When a neutral Hf-site vacancy (VHf) in HfSnO4 [I-4m2] (30-atom cell, from the pure elements) is calculated with r2SCAN, the defect formation energy is 19.2 eV. We ran PBEsol on a (110) slab of thortveitite-type Sc2Ge2O7 [C2/m] (5.1 Å film) and found that its electron affinity is 3.4 eV.